First-principles data

When Ta on W's site beside O on Se's site in free-standing monolayer 2H-WSe2 is calculated with HSE (remark: not checked against measurements), the binding energy (positive if they attract) (between neutral defects) is 0.32 eV.

We ran r²SCAN on wurtzite-structure GaN containing 8.33 at.% calcium and 8.33 at.% hafnium relative to total cations ((0001)-oriented film at 0% biaxial strain, single Ga40Ca4Hf4N48 special quasirandom structure) (remark: not checked against measurements) and found that its electromechanical coupling kt² is 3.3 %.

We ran HSE06-D3(BJ)//r2SCAN+rVV10 on the reaction O-[C6H11]* + Ru(EtCp)2 → O-Ru(EtCp)* + [C6H11]EtCp (Ru(EtCp)2 = bis(ethylcyclopentadienyl)ruthenium) at a full inhibitor layer of 3-hexyne (bound by hexyne + H* → C6H11*; 2.5 per nm²) on amorphous HfO2 with 6.7 OH/nm² (1.19 nm² supercell) (remark: not checked against measurements; one patch of a glass that a learned potential made) and found that its reaction energy (from the separated reactants to the adsorbed products) is 1.73 eV.

We ran LAK + Boltzmann transport with a constant relaxation time on B2 NiBe (crystal structure from r2SCAN) (remark: the same calculation in r2SCAN missed its lab check on Hall coefficients for a constant mean free path; the lattice has imaginary phonons at 295 K in one or more functionals; the mean Hall coefficient's sign depends on the scattering that is assumed) and found that its ordinary weak-field Hall coefficient at 295 K (negative if electron-like) is 0.808 ×10⁻¹⁰ m³/C.

When a single Cu adatom at a B-type step on Cu(111) with Si in every other edge site is calculated with transition-state theory on r2SCAN+rVV10 (remark: this method missed its lab check on barriers; the added element's arrangement is assumed), the rate per path of hopping on the terrace (25 °C) is 2.8e+10 s⁻¹ and the rate per path of hopping on the terrace (100 °C) is 6.8e+10 s⁻¹.

When the aqueous oxidation of the Ge-Ge bond of GeH(GeH3)(OH)-GeH3 (a cluster model of germanium) by HO2⁻ (3 further explicit waters, etchant at 1 mol/L, one-step oxidation) is calculated with ωB97M-V/SMD//B3LYP-D4 (remark: this method missed its lab check; the change with temperature is unreliable; ωB97M-V's barriers for Ge and SiGe are far above those from measured etch rates), the Gibbs energy barrier at 80 °C (largest rise from the reactants or any minimum reached first) is 92.7 kJ/mol and the log10 of the Eyring rate per bond in s⁻¹ (80 °C, 1 mol/L of etchant) is -0.8.

When decomposition of surface-bound Rh(CH3C(O)CHC(CH2)O) to adsorbed Rh and adsorbed CH3C(O)CHC(CH2)O on rhodium (111) is calculated with optB88-vdW//rev-vdW-DF2 (remark: this method puts whole depositions too far uphill), the reaction energy (each species adsorbed separately) is 0.41 eV.

We ran rev-vdW-DF2 on an ordered monolayer of the carboxylic acid C13H26O2 (R-COOH → RCOO* + H*, R = dodecyl, H* on a surface anion) on clean (001) surface of monoclinic WO3 (remark: this kind of calculation missed its lab check; at one density or more, protons moved, so the layer isn't quite the equation's product) and found that its packing density with the lowest energy per molecule (out of 1.84 and 3.69) is 3.69 molecules/nm².

When an O atom (neighbours Ga at 1.93 Å (which has 4 O), In at 2.20 Å (5 O), In at 2.26 Å (5 O), In at 2.28 Å (5 O); 2.64 Å from the defect) at an O vacancy holding one H (charge -1; as H on metal; the missing O was bonded to 2 In and 1 Ga; nearest metals Ga at 1.8 Å, In at 2.2 Å, In at 2.5 Å, Ga at 3.2 Å and In at 3.5 Å) in low-density a-InGaZnO4 (ρ = 5.24 g/cm³) is calculated with LAK on r2SCAN geometries (remark: such values missed their lab check; a learned potential made the glass; metals trap two of the electrons, and in HSE06 such forms are almost never as stable as charge +1; includes a lasting rearrangement of the glass; the sign means little, as η is near 1), the quadrupole coupling C_Q of ¹⁷O is -2.21 MHz and the field-gradient asymmetry η is 0.96.

When CH3CH2NHCH3 on δ-Ni2Si(100), Ni-terminated, in the b < a < c axis setting is calculated with RPBE//rev-vdW-DF2 (remark: the same calculation in rev-vdW-DF2 missed its lab check on binding energies), the harmonic free energy of adsorption at 10 Pa (200 °C) is 0.70 eV, the harmonic free energy of adsorption at 10 Pa (300 °C) is 0.96 eV and the harmonic free energy of adsorption at 10 Pa (400 °C) is 1.22 eV.

When a two-atom system of uncharged Ru and Pb in free space (lowest-energy electronic solution found, head-on encounter, energy as ECM) is calculated with scalar-relativistic MP2 (remark: not checked against measurements), the distance of closest approach (at 300 eV) is 1.000 Å, the distance of closest approach (at 1000 eV) is 0.751 Å and the distance of closest approach (at 3000 eV) is 0.551 Å.

When wurtzite Al0.67Sc0.33N with Hf on 12.5% of the cation sites and compensating vacancies on 4.17% of the cation sites (stress-free, one quasi-random Al24Sc16Hf6N48 cell) is calculated with r2SCAN+rVV10, the volume per cation site is 23.76 Å³, the c/a ratio is 1.413 and the mean internal parameter u is 0.4282.

When the reaction Ru(Me-amd)* + O* → Ru(CH3NC(CH3)NCH2)* + OH* on Ru(10-15) (Me-amd: N,N'-dimethylacetamidinate) is calculated with optB88-vdW//rev-vdW-DF2 (remark: this method puts whole depositions too far uphill), the reaction energy (each species adsorbed separately) is 0.13 eV.

We ran PBE0-D3(BJ)//ωB97X-D3(BJ) on the gas-phase dissociative ionization e⁻ + SnH(CF3) → SnH⁺ + CF3 + 2 e⁻ (remark: not checked against measurements) and found that its thermochemical threshold energy at 0 K is 9.57 eV.

We ran PBE0-D3(BJ) on gaseous SeEtCl and found that its dipole moment is 2.41 D, its HOMO energy is -6.50 eV, its calculated HOMO-LUMO gap is 4.59 eV, its zero-point energy is 176.1 kJ/mol, its standard entropy at 298 K is 336 J/(mol K) and its harmonic wavenumber of the strongest infrared band is 3051 cm-1.

We ran r²SCAN on Rh on In's site in bixbyite In2O3 [Ia-3] (on the 8a site with 6 O neighbours at a mean 2.18 Å) and found that its distance from the Rh atom to its nearest neighbour, O (charge +3) is 1.97 Å, its displacement of the Rh atom from the lattice site (charge +3) is 0.00 Å, its distance from the Rh atom to its nearest neighbour, O (charge +2) is 1.99 Å, its displacement of the Rh atom from the lattice site (charge +2) is 0.00 Å, its distance from the Rh atom to its nearest neighbour, O (charge +1) is 2.00 Å and its displacement of the Rh atom from the lattice site (charge +1) is 0.00 Å.

We ran scalar-relativistic r2SCAN on a two-atom system of uncharged Te and Lu in free space (pair potential normalized to the Coulomb repulsion of the bare nuclei, lowest electronic state obtained) (remark: not checked against measurements) and found that its screening function (0.4 Å apart) is 0.0611, its screening function (0.45 Å apart) is 0.0472, its screening function (0.5 Å apart) is 0.0372, its screening function (0.6 Å apart) is 0.0241, its screening function (0.7 Å apart) is 0.0161 and its screening function (0.8 Å apart) is 0.0108.

We ran r²SCAN on a nearest-neighbor C_O–Al_Hf pair in HfZrO4 [Pc] (polar orthorhombic phase, alternating Hf/Zr (001) layers, charge state +3, O site coordinated by 2 Hf (2.04–2.13 Å) and 1 Zr (2.17 Å)) and found that its Bader charge of O (one atom 3.0 Å from the defect's centre) is -1.32 e, its Bader charge of O (one atom 3.4 Å from the defect's centre) is -1.32 e, its Bader charge of Zr (mean over 2 atoms 3.5 Å from the defect's centre) is 2.66 e, its Bader charge of Hf (one atom 3.6 Å from the defect's centre) is 2.62 e, its Bader charge of Zr (mean over 2 atoms 3.7 Å from the defect's centre) is 2.69 e and its Bader charge of O (mean over 2 atoms 3.7 Å from the defect's centre) is -1.36 e.

When a single Cu adatom on two layers of pseudomorphic Ni on Co(0001) is calculated with transition-state theory on RPBE (remark: not checked against measurements; the added element's arrangement is assumed; only a scale, as the barrier is under 3 kT), the rate per path of hopping in the easiest direction (25 °C) is 1.8e+11 s⁻¹, the rate per path of hopping in the easiest direction (100 °C) is 2.8e+11 s⁻¹, the rate per path of hopping in the easiest direction (250 °C) is 4.7e+11 s⁻¹ and the rate per path of hopping in the easiest direction (400 °C) is 6.3e+11 s⁻¹.

When gaseous LaCl2(NHMe) (name: dichloro(methylamido)lanthanum) is calculated with ωB97X-D3(BJ), the La-Cl distance (center to ligand) is 2.634 Å, the La-N distance is 2.245 Å, the Cl-La-Cl angle is 127 degrees, the smallest Cl-La-N angle is 115 degrees and the largest Cl-La-N angle is 118 degrees.

We ran ωB97X-D3(BJ) on gaseous SnF(NH2)2⁻ (singlet, anion of: diamidofluorotin) and found that its zero-point energy is 1.375 eV, its lowest harmonic wavenumber is 91 cm-1 and its highest harmonic wavenumber is 3584 cm-1.

When O on C's site in 4H-SiC [P63mc] (4H polytype, charge +1, spin 1/2, on the hexagonal site of C, about Cs symmetry, nucleus: O with 3 Si at 1.83 to 1.85 Å, part of the defect, 2.6 Å from the atom with the most spin) is calculated with PBEsol on HSE06 geometries, the isotropic ¹⁷O hyperfine coupling a is -199 MHz, the axial ¹⁷O hyperfine coupling b (A∥ = a + 2b) is -6.85 MHz, the quadrupole coupling eQVzz/h of ¹⁷O is 5.39 MHz and the net spin on the atom (in its Voronoi cell) is 0.098 electrons.

We ran r2SCAN+rVV10 on the reaction Si-H* + BCl3 → Si-Cl* + BHCl2 on (2×1)-reconstructed Si0.5Ge0.5(100) with each dimer atom capped by one H (1.22 nm² supercell) (remark: one random arrangement of the alloy) and found that its Si-Cl distance at the transition state (a bond that the reaction forms) is 2.65 Å, its B-H distance at the transition state (a bond that the reaction forms) is 1.28 Å, its Si-H distance at the transition state (a bond that the reaction breaks) is 1.74 Å and its lower bound on the transition state's imaginary frequency is 145 cm-1.

We ran r2SCAN+rVV10//rev-vdW-DF2 on CCCHCC* → CHCC* + C2* on Al/Rh-terminated RhAl(110) (remark: the same calculation in rev-vdW-DF2 missed its lab check) and found that its activation barrier from the adsorbed reactant is 1.85 eV.

When Hf-doped wurtzite AlN with Hf on 6.25% of cation sites and charge-compensating vacancies on 2.08% of cation sites (zero stress, one Al44Hf3N48 special quasirandom structure (SQS)) is calculated with DFT-LDA (remark: the same calculation in HSE06 missed its lab check), the calculated band gap (counting any defect levels) is 2.69 eV.

When wurtzite GaN containing 16.7 at.% scandium relative to total cations ((0001)-oriented film at -3% biaxial strain, single Ga40Sc8N48 special quasirandom structure) is calculated with DFT-LDA (remark: not checked against measurements), the electromechanical coupling kt² is 0.9 %.

When the aluminum vacancy on the Al/Sc-terminated (100) surface of Cu3Au-type Al3Sc (non-reconstructed surface, lowest-γ termination) is calculated with r2SCAN + transition-state theory with r2SCAN vibrations (remark: this method missed its lab check on pure metals' adatoms; uses lower magnetic states in which it wasn't relaxed), the log10 of the defect's own diffusion coefficient in cm²/s at 300 °C is -22.6, the log10 of the surface mass-transport diffusivity δD in cm³/s at 100 °C (stoichiometric crystal) is -58.1, the log10 of the surface mass-transport diffusivity δD in cm³/s at 300 °C (stoichiometric crystal) is -40.1 and the log10 of the surface mass-transport diffusivity δD in cm³/s at 400 °C (stoichiometric crystal) is -35.1.

When the Σ33 (118)[1-10] symmetric tilt grain boundary in fcc Al is calculated with GGA-PBEsol (remark: not checked against measurements), the work of separation is 1.74 J/m².

When a substrate-free ZrO2 film with a thickness of 8 cation layers, cut parallel to the (110) plane of the polar Pca21 crystal (without surface passivation, polar axis along [001]) is calculated with HSE06 on r2SCAN+rVV10 geometries (remark: this method missed its lab check; the k-mesh can miss a band edge), the ionisation energy (from the bulk band edge, mean of both faces) is 6.78 eV.

When the reaction Al(N(CH3)2)* + H* → Al* + HN(CH3)2* on Al-terminated RuAl(100) is calculated with harmonic transition-state theory on optB88-vdW//rev-vdW-DF2 (remark: the same calculation in rev-vdW-DF2 missed its lab check on barriers), the log10 of the forward rate constant in s⁻¹ (200 °C, per site at unit coverages) is -5.5, the log10 of the forward rate constant in s⁻¹ (300 °C, per site at unit coverages) is -2.1, the log10 of the forward rate constant in s⁻¹ (400 °C, per site at unit coverages) is 0.3 and the log10 of the backward rate constant in s⁻¹ (300 °C, per site at unit coverages) is 4.5.

We ran ωB97X-D3(BJ) on gaseous GaCl3(AsH3)⁻ (doublet, in loosely held pieces, anion of: (arsine)trichlorogallium) and found that its shortest Ga-Cl distance is 2.253 Å and its Ga-As distance is 4.359 Å.

When Si(CH3)2(OC(CF3)(CHC(CF3)(O)))/Ir(111) is calculated with rev-vdW-DF2 (remark: this method missed its lab check), the formation energy (against CH4(g), SiH4(g), H2O(g), HF(g) and H2(g)) is 6.80 eV.